Simulation summary

compound, system, functional, remark, segregation energy from the same sort of site in bulk RuAl (negative if bound) at the most stable site [eV]
W substituting for Al at the Σ9 (221)[1-10] symmetric tilt grain boundary in CsCl-type RuAl, 1.25 solute atoms per nm², r2SCAN, not checked against measurements; the solute's site lies off the boundary plane, 0.39